Simulation summary

gaseous W(OMe)2, name: dimethoxotungsten | binary-encounter-Bethe (BEB) theory on Hartree-Fock orbitals with an ωB97M-V threshold (remark: not checked against measurements; Hartree-Fock's electronic state may differ from DFT's; a ground state's spin is unsure) | peak total electron-impact ionization cross section 13.8 Å² | electron energy at the peak of the ionization cross section 76 eV
gaseous GaFCl, name: chlorofluorogallium | binary-encounter-Bethe (BEB) theory on Hartree-Fock orbitals with an ωB97M-V threshold | peak total electron-impact ionization cross section 6.65 Å²
gaseous Rh(EtCp)2, name: bis(ethylcyclopentadienyl)rhodium | binary-encounter-Bethe (BEB) theory on Hartree-Fock orbitals with an ωB97M-V threshold (remark: not checked against measurements; Hartree-Fock's electronic state may differ from DFT's) | peak total electron-impact ionization cross section 37.7 Å² | electron energy at the peak of the ionization cross section 74 eV
gaseous FeF3, name: iron trifluoride | binary-encounter-Bethe (BEB) theory on Hartree-Fock orbitals with an ωB97M-V threshold (remark: not checked against measurements; Hartree-Fock's electronic state may differ from DFT's) | peak total electron-impact ionization cross section 5.69 Å² | electron energy at the peak of the ionization cross section 125 eV
gaseous As(NH2)3, name: triaminoarsine | binary-encounter-Bethe (BEB) theory on Hartree-Fock orbitals with an ωB97M-V threshold (remark: not checked against measurements) | peak total electron-impact ionization cross section 11.2 Å² | electron energy at the peak of the ionization cross section 74 eV
gaseous RhCl, name: rhodium monochloride | binary-encounter-Bethe (BEB) theory on Hartree-Fock orbitals with an ωB97M-V threshold (remark: not checked against measurements; Hartree-Fock's electronic state may differ from DFT's) | peak total electron-impact ionization cross section 9.35 Å² | electron energy at the peak of the ionization cross section 71 eV
gaseous BCl3(NH3), name: amminetrichloroboron | binary-encounter-Bethe (BEB) theory on Hartree-Fock orbitals with an ωB97M-V threshold (remark: not checked against measurements) | peak total electron-impact ionization cross section 14.1 Å² | electron energy at the peak of the ionization cross section 72 eV
gaseous B(SH), name: (sulfanyl)boron | binary-encounter-Bethe (BEB) theory on Hartree-Fock orbitals with an ωB97M-V threshold (remark: not checked against measurements) | peak total electron-impact ionization cross section 6.06 Å² | electron energy at the peak of the ionization cross section 61 eV
gaseous TiCl3(NC4H8), name: trichloro(pyrrolidino)titanium | binary-encounter-Bethe (BEB) theory on Hartree-Fock orbitals with an ωB97M-V threshold (remark: not checked against measurements; Hartree-Fock's electronic state may differ from DFT's) | peak total electron-impact ionization cross section 23.1 Å² | electron energy at the peak of the ionization cross section 76 eV
gaseous Ba(OH), name: hydroxobarium | binary-encounter-Bethe (BEB) theory on Hartree-Fock orbitals with an ωB97M-V threshold (remark: not checked against measurements; too low, as an outer core shell is left out) | peak total electron-impact ionization cross section 8.62 Å² | electron energy at the peak of the ionization cross section 30 eV
gaseous AlCl2(OtBu), name: (tert-butoxo)dichloroaluminium | binary-encounter-Bethe (BEB) theory on Hartree-Fock orbitals with an ωB97M-V threshold (remark: not checked against measurements) | peak total electron-impact ionization cross section 20.1 Å² | electron energy at the peak of the ionization cross section 76 eV
gaseous Si(OMe)3, name: trimethoxosilicon | binary-encounter-Bethe (BEB) theory on Hartree-Fock orbitals with an ωB97M-V threshold (remark: not checked against measurements) | peak total electron-impact ionization cross section 15.2 Å² | electron energy at the peak of the ionization cross section 84 eV
gaseous Ni(NH3), name: amminenickel | binary-encounter-Bethe (BEB) theory on Hartree-Fock orbitals with an ωB97M-V threshold (remark: not checked against measurements; its ionization threshold is unsure; Hartree-Fock's electronic state may differ from DFT's; a ground state's spin is unsure; spin-contaminated) | peak total electron-impact ionization cross section 7.40 Å² | electron energy at the peak of the ionization cross section 70 eV
gaseous Ir(CO)4, name: tetracarbonyliridium | binary-encounter-Bethe (BEB) theory on Hartree-Fock orbitals with an ωB97M-V threshold (remark: not checked against measurements; Hartree-Fock's electronic state may differ from DFT's) | peak total electron-impact ionization cross section 14.9 Å² | electron energy at the peak of the ionization cross section 92 eV
gaseous HfCl3(NMe2), name: trichloro(dimethylamido)hafnium | binary-encounter-Bethe (BEB) theory on Hartree-Fock orbitals with an ωB97M-V threshold (remark: not checked against measurements; Hartree-Fock's electronic state may differ from DFT's) | peak total electron-impact ionization cross section 19.8 Å² | electron energy at the peak of the ionization cross section 74 eV
gaseous AlF(OH)2, name: fluorodihydroxoaluminium | binary-encounter-Bethe (BEB) theory on Hartree-Fock orbitals with an ωB97M-V threshold (remark: not checked against measurements) | peak total electron-impact ionization cross section 6.58 Å² | electron energy at the peak of the ionization cross section 98 eV
gaseous SnEtCl, name: chloro(ethyl)tin | binary-encounter-Bethe (BEB) theory on Hartree-Fock orbitals with an ωB97M-V threshold (remark: not checked against measurements) | peak total electron-impact ionization cross section 13.1 Å² | electron energy at the peak of the ionization cross section 64 eV
gaseous LaHCl2, name: dichlorohydridolanthanum | binary-encounter-Bethe (BEB) theory on Hartree-Fock orbitals with an ωB97M-V threshold (remark: not checked against measurements; Hartree-Fock's electronic state may differ from DFT's) | peak total electron-impact ionization cross section 12.2 Å² | electron energy at the peak of the ionization cross section 66 eV
gaseous TiF4(NMe3), name: tetrafluoro(trimethylamine)titanium | binary-encounter-Bethe (BEB) theory on Hartree-Fock orbitals with an ωB97M-V threshold (remark: not checked against measurements; Hartree-Fock's electronic state may differ from DFT's) | peak total electron-impact ionization cross section 15.6 Å² | electron energy at the peak of the ionization cross section 100 eV
gaseous BH3(SMe2), name: (dimethyl sulfide)trihydridoboron | binary-encounter-Bethe (BEB) theory on Hartree-Fock orbitals with an ωB97M-V threshold (remark: not checked against measurements) | peak total electron-impact ionization cross section 12.2 Å² | electron energy at the peak of the ionization cross section 70 eV
gaseous GeH3, name: germyl radical | binary-encounter-Bethe (BEB) theory on Hartree-Fock orbitals with an ωB97M-V threshold | peak total electron-impact ionization cross section 5.07 Å²
gaseous SiCl(NMe2)3, name: chlorotris(dimethylamino)silane | binary-encounter-Bethe (BEB) theory on Hartree-Fock orbitals with an ωB97M-V threshold (remark: not checked against measurements) | peak total electron-impact ionization cross section 28.9 Å² | electron energy at the peak of the ionization cross section 75 eV
gaseous In(OEt)3, name: triethoxoindium | binary-encounter-Bethe (BEB) theory on Hartree-Fock orbitals with an ωB97M-V threshold (remark: not checked against measurements) | peak total electron-impact ionization cross section 24.5 Å² | electron energy at the peak of the ionization cross section 84 eV
gaseous SF2, name: sulfur difluoride | binary-encounter-Bethe (BEB) theory on Hartree-Fock orbitals with an ωB97M-V threshold | peak total electron-impact ionization cross section 4.86 Å²
gaseous SbOBr3, name: tribromooxoantimony | binary-encounter-Bethe (BEB) theory on Hartree-Fock orbitals with an ωB97M-V threshold (remark: not checked against measurements) | peak total electron-impact ionization cross section 16.3 Å² | electron energy at the peak of the ionization cross section 68 eV
gaseous Ir(O)H2, name: dihydridooxoiridium | binary-encounter-Bethe (BEB) theory on Hartree-Fock orbitals with an ωB97M-V threshold (remark: not checked against measurements; Hartree-Fock's electronic state may differ from DFT's) | peak total electron-impact ionization cross section 7.36 Å² | electron energy at the peak of the ionization cross section 82 eV
gaseous WCl5(PMe3), name: pentachloro(trimethylphosphine)tungsten | binary-encounter-Bethe (BEB) theory on Hartree-Fock orbitals with an ωB97M-V threshold (remark: not checked against measurements; its ionization threshold is unsure; Hartree-Fock's electronic state may differ from DFT's) | peak total electron-impact ionization cross section 30.6 Å² | electron energy at the peak of the ionization cross section 72 eV
gaseous SiMe(NH2)3, name: triamino(methyl)silane | binary-encounter-Bethe (BEB) theory on Hartree-Fock orbitals with an ωB97M-V threshold (remark: not checked against measurements) | peak total electron-impact ionization cross section 13.5 Å² | electron energy at the peak of the ionization cross section 76 eV
gaseous Ru(EtCp)Et, name: ethyl(ethylcyclopentadienyl)ruthenium | binary-encounter-Bethe (BEB) theory on Hartree-Fock orbitals with an ωB97M-V threshold (remark: not checked against measurements; Hartree-Fock's electronic state may differ from DFT's) | peak total electron-impact ionization cross section 27.9 Å² | electron energy at the peak of the ionization cross section 74 eV
gaseous Mo(NtBu)2Br2, name: dibromobis(tert-butylimido)molybdenum | binary-encounter-Bethe (BEB) theory on Hartree-Fock orbitals with an ωB97M-V threshold (remark: not checked against measurements; Hartree-Fock's electronic state may differ from DFT's) | peak total electron-impact ionization cross section 35.8 Å² | electron energy at the peak of the ionization cross section 74 eV
gaseous EtNH2, name: ethylamine | binary-encounter-Bethe (BEB) theory on Hartree-Fock orbitals with an ωB97M-V threshold | peak total electron-impact ionization cross section 8.16 Å²
gaseous BMeI2, name: diiodo(methyl)borane | binary-encounter-Bethe (BEB) theory on Hartree-Fock orbitals with an ωB97M-V threshold (remark: not checked against measurements) | peak total electron-impact ionization cross section 14.9 Å² | electron energy at the peak of the ionization cross section 58 eV